Computed values

Compound	System	Functional	Remark	Result
decomposition of adsorbed CCHCHCO to adsorbed CHCHC and adsorbed CO on the Ni(111) surface	-	harmonic transition-state theory on optB88-vdW//rev-vdW-DF2	the same calculation in rev-vdW-DF2 missed its lab check on barriers	log10 of the forward rate constant in s⁻¹ at 200 °C 6.8; log10 of the forward rate constant in s⁻¹ at 300 °C 7.9; log10 of the forward rate constant in s⁻¹ at 400 °C 8.7; log10 of the reverse reaction rate per site in s⁻¹ at unit coverages and 300 °C 2.1
isolated neutral Si–K atom pair	projectile: Si, target: K at rest, energy: lab frame, scattering: classical, potential: repulsive part, state: lowest found	scalar-relativistic r2SCAN	not checked against measurements	nuclear stopping power per unit atomic number density at 172 eV 284 eV Å²; nuclear stopping power per unit atomic number density at 515 eV 457 eV Å²; nuclear stopping power per unit atomic number density at 1718 eV 653 eV Å²; nuclear stopping power per unit atomic number density at 5155 eV 838 eV Å²
P63mc phase of GaN incorporating 2.7×10²¹ Si atoms per cm³ in place of 6.25% of its Ga atoms	regularly spaced neutral dopants, constrained to the pristine r2SCAN cell, no SO coupling	LAK on r2SCAN geometries	the same calculation in HSE06 missed its lab check	calculated band-gap change ΔEg for jellium electron doping of the pure host to the same carrier concentration -0.051 eV; absorption-edge blueshift for the pristine host with as many added electrons and a uniform compensating background 2.135 eV; optical mass m_opt with the donors replaced by host atoms and jellium at the same free-electron count 0.625 mₑ; bare plasma frequency ωp of the dopant-free host with equally many electrons in jellium 2.46 eV
a-Si₃N₄ with an areal density of 4.3 per nm² for NH₂ and 4.3 per nm² for NH	reaction N-H* + Ti(NMe2)4 → N-Ti(NMe2)3* + HNMe2 (Ti(NMe2)4 = tetrakis(dimethylamido)titanium) at a full inhibitor layer of acetic acid (bound by AcOH + NH2* → C2H3O2* + NH3; 4.3 per nm²), in-plane cell area 1.16 nm², pressure of the gas 10 Pa	transition-state theory on HSE06-D3(BJ)//r2SCAN+rVV10	not checked against measurements; its edge-sharing tetrahedra may be unusually reactive; one patch of a glass that a learned potential made; the slab has a lower form; with estimated vibrations	Arrhenius activation energy at 250 °C, relative to the adsorbed state 1.60 eV; log10 k_fwd (k_fwd in s⁻¹, adsorbed reactant) at 250 °C -5.2; log10(k_rev/s⁻¹) at 250 °C 12.6; log10 of the reactive uptake coefficient at 250 °C -17.1
*SiClI₂ → *SiClI + *I on t-WSi₂(112) (tetragonal phase, Si-terminated)	-	r2SCAN+rVV10//rev-vdW-DF2	the same calculation in rev-vdW-DF2 missed its lab check	Ea from the adsorbed reactant 0.02 eV
amorphous Ta4N	without spin	RPBE on rescaled r2SCAN cells	not checked against measurements; a learned potential made the glass	material density 15.05 g/cm^3
O vacancy close to the Si(001)/SiO₂ interface	0.0 Å into the Si from interface 1, total charge 0, reaction: Si-Si + H2 → Si-H + H-Si	r2SCAN + harmonic transition-state theory	one path at one site in one model; the reactants have a lower arrangement; only H's modes are counted; no tunnelling; not checked against measurements	forward-rate isotope ratio, H over D, at T = 125 °C 2.7; forward-rate isotope ratio, H over D, at T = 400 °C 2.1
CH₃C(CH₂)CH₃* → CH₃C(CH)CH₃* + H* on the Al-terminated Al₃Ti(110) surface	-	harmonic transition-state theory on RPBE//rev-vdW-DF2	the surface itself rearranges	log10 of the reverse reaction rate per site in s⁻¹ at unit coverages and 300 °C 3.3; reactive sticking coefficient at 300 °C (log10) -18.5